DFT results

Task: estimate the optB86b-vdW result for Sn4S3Se2Te3 (Pm) (-2.4% uniaxial strain along [010]) (remark: doubtful: it includes the strain energy of another functional's geometry).
Answer: E_strain 4.006 meV/atom

Task: estimate the PBE+U result for orthorhombic CrLiO5V (Pmn2_1).
Answer: average volume per atom 12.5 Å^3/atom